## substitutional Co on the Al site at the Σ3 (112)[1-10] symmetric tilt grain boundary of CsCl-type RhAl, solute at its minimum-energy site, area per solute 0.87 nm²
r2SCAN meta-GGA results
shortest Co-Al distance from the solute: 2.48 Å
shortest Co-Rh distance from the solute: 2.58 Å
Bader charge of the Co solute: 0.17 e
Hirshfeld magnetic moment of the Co solute: 2.02 μB
Voronoi volume of the Co solute: 13.9 Å³